| formula | space group | system | functional | remark | result |
|---|---|---|---|---|---|
| the product complex of the gas-phase silylation Mo(N(CH3)2)4 + Si2H6 → Mo(N(CH3)2)3(SiH3) + SiH3N(CH3)2 | - | singlet | ωB97M-V//ωB97X-D3(BJ) (ωB97X-V for some structures) | not checked against measurements | enthalpy relative to the separated reactants at 298 K -9.5 kJ mol⁻¹ |
| interstitial O near the interfaces of HfO2 on an interfacial SiO2 layer on Si(001) | - | 0.9 Å into the amorphous HfO2 from interface 2, the first interface of SiO2 with HfO2, bonded to 1 Hf + 1 O + 1 Si at charge 0, bonded to 1 Hf + 2 Si at charge -2, Fermi level at the VBM of Si, against O2 molecules | HSE06 hybrid DFT | one site in one model; includes a wider rearrangement of the stack; the defect moves or rebonds away from this site; not converged with the cell's size; its depth differs with its charge; not checked against measurements | defect formation energy in charge state -2 -1.01 eV |
| (001)-oriented polar orthorhombic ZrO2 (space group Pca2_1) between short-circuited titanium-terminated TiN(111) electrodes | - | 8 cation planes thick, rock-salt TiN strained to fit the film, abrupt single-domain model, polarization counted from cubic fluorite, with 1/2 O added for each outermost cation at its top interface, at the bottom electrode | r2SCAN+rVV10 | this method missed its lab check; a band edge is near the Fermi level in r2SCAN+rVV10, so carriers may spill into the film; includes any change in the interface's bonding | λ_eff of the electrode/film interface 0.061 Å |
| amorphous indium gallium zinc oxide with an atomic ratio of In:Ga:Zn = 1:2:1 | - | Ga atom (neighbours O at 1.88, 1.95, 1.99, 2.01 and 2.04 Å; nearest metal Ga at 2.96 Å; 1.82 Å from the defect) at an O vacancy (charge +1; the missing O was bonded to 3 Ga; nearest metals Ga at 1.8 Å, Ga at 1.9 Å, Ga at 2.2 Å, Zn at 2.8 Å and Ga at 3.5 Å) | HSE06 on r2SCAN geometries | a learned potential made the glass; this form is never the stable one in HSE06 | integrated s spin density within the atom's PAW sphere 0.006 electrons; p-orbital spin population in the atom's PAW sphere 0.014 electrons; atomic d spin population ρd within the PAW radius 0.011 electrons |
| substitutional Zn on the Al site at the Σ3 (111)[1-10] symmetric tilt grain boundary of CsCl-type NiAl | - | solute on the roomiest Al site, 0.57 nm² of boundary per solute atom | r2SCAN meta-GGA | not checked against measurements | solute segregation energy, referenced to a substitutional site in bulk NiAl (negative values favour segregation) 0.05 eV |
| cubic Y2O3 | Ia-3 | native O interstitial paired with a H interstitial defect (O_i–H_i), charge +1, C1 symmetry, local vibrational mode: the highest of 4, mainly a stretch of O-H | r2SCAN meta-GGA | the structure may be metastable in r2SCAN | proportion of the vibrational mode's kinetic energy localised on the hydrogen of the defect 0.94; mode kinetic energy fraction on O at 0.99 Å from the defect's H 0.06; angle between ⟨111⟩ and the displacement of the defect H atom 10 degrees |
| pristine Al(111) | - | C atom (in C6H7; bonded to 3 C, and to Al of the surface) of reacted Pt(MeCp)Me3 (split into C3H9Pt (on Al) and C6H7 (on Al)), adsorbed at an areal density of 0.91/nm² | PBEsol ΔSCF on r2SCAN+rVV10 geometries | its lab check passed, but had no case like this; other products may be lower; a charge-transfer final state, so the main line may lie higher | C 1s core-level binding energy relative to EF (calibrated against one experimental peak) 285.20 eV |
| near-interface O vacancy in Al2O3/GaN(0001) | - | interface 1, GaN (0001) (Ga face)/amorphous Al2O3, d = 1.1 Å into the Al2O3 | TASK | one site in one model; shallow levels aren't counted; includes a wider rearrangement of the stack; a lower structure may be missing | thermodynamically stable charge state for EF at the GaN valence band maximum 2 e; stable charge q at the GaN conduction-band edge Fermi level position 0.00 e |
| interstitial oxygen near the SiO2-on-Si0.75Ge0.25(110) interface, Si0.75Ge0.25 strained to Si | - | Si0.75Ge0.25 side of interface 1, 1.8 Å in, coordinated by 2 Si when charged 0 and by 2 Si when charged -2 | HSE06 hybrid DFT | one site in one model | net magnetic moment (spin only) in charge state 0 0.00 μ_B; nearest-neighbor distance of the O atom, to Si, charge state 0 1.605 Å; q_IAO(O), charge state 0 -0.92 e |
| the aqueous cleavage of the Mo-O bond of MoO2(OH)-OMoO2OH (a cluster model of MoO3) by acid hydrolysis with H3O⁺ | - | 6 further explicit waters, etchant at 1 mol/L, hydrolysis | B3LYP-D4/C-PCM | this method missed its lab check; the metal has fewer neighbors than in many solids, so may react far more easily than its film; the metal may hold too few waters; ωB97M-V's barriers on metals are below measured ones; forms with a further bridge, which can be much lower, were left out | Gibbs energy change at 25 °C on going from the structure at the foot of the ωB97M-V barrier to the one at its top 43.2 kJ mol⁻¹ |
| AlMo3 | Pm-3n | Ru incorporated on the Al sublattice (Ru_Al), chemical potentials bounded by the elemental phases or spontaneous vacancy formation, competing compounds not considered | PBEsol on r2SCAN geometries | not checked against measurements | dissolution energy of Ru from bulk Ru (Mo-rich) 0.66 eV; dissolution energy of Ru from bulk Ru (Al-rich) 1.61 eV |
| elementary step SiHCl3(ads) → SiCl3(ads) + H(ads) on CsCl-structured RuSi(110) terminated by both Ru and Si, at PF3 precoverage of 3.1 nm⁻² | - | slab cell with a surface area of 0.97 nm² | rev-vdW-DF2 | this method missed its lab check on clean surfaces' barriers | forward barrier Ea,fwd, referenced to the adsorbed reactant 0.28 eV; Ea,app (from the gas-phase reactant) -0.15 eV |
| amorphous indium gallium zinc oxide with an atomic ratio of In:Ga:Zn = 2:1:1 | - | O atom (of a hydroxyl; neighbours Ga at 1.91 Å (which has 4 O), Zn at 2.00 Å (4 O), In at 2.47 Å (7 O); H at 0.981 Å; 0.98 Å from the defect) at interstitial H (charge -1; as a hydroxyl; nearest metals Ga at 2.2 Å, Zn at 2.3 Å, In at 2.4 Å, In at 3.0 Å and In at 3.0 Å) | LAK ΔSCF on r2SCAN geometries | a learned potential made the glass; it may ionize in a larger cell; metals trap two of the electrons, and in HSE06 such forms are almost never as stable as charge +1; without the cell's charged background, about 0.2 eV higher per unit of positive charge | XPS chemical shift ΔEb of the O 1s level relative to its mean in the defect-free film 1.39 eV |
| amorphous InGa3Zn2O8 capped with amorphous HfO2 | - | Ga atom (bonded to 4 O at 1.79 to 1.92 Å; 2.3 Å from the defect's centre; 2.0 Å into the amorphous InGa3Zn2O8 from the interface) at an O vacancy with added 2 F (charge 0; 2.4 Å into the amorphous InGa3Zn2O8 from the interface) in a stack | PBEsol ΔSCF on HSE06 geometries | atoms' shifts narrowly missed their lab check; one small model of the interface | change in the same atom's Ga 2p binding energy on introducing the defect 0.32 eV; Ga 2p binding-energy shift excluding final-state screening, vs. the same atom with no defect 0.31 eV; final-state term of ΔEB(Ga 2p) relative to the same atom in the defect-free model 0.01 eV |
| ordered Sc0.125Al0.875N | Cm | Pd incorporated on the Sc sublattice (Pd_Sc), atomically ordered alloy | HSE06 hybrid DFT | - | most positive thermodynamically stable charge state 2 e; lowest stable charge state -3 e |
| monoclinic ZrO2 | P21/c | Sc on Zr's site, charge 0, spin 1/2, about C1 symmetry, nucleus: O with 2 Zr at 2.02 to 2.05 Å and 1 Sc at 2.15 Å, 2.74 Å from the atom with the most spin | DD-PBE0 on HSE06 geometries | a lower, rearranged state exists | a_iso(¹⁷O) -3.87 MHz; uniaxial hyperfine constant b of the oxygen-17 nucleus (A∥ = a + 2b) -5.77 MHz; ¹⁷O NQCC 0.81 MHz; net spin within the atom's Voronoi cell 0.032 electrons |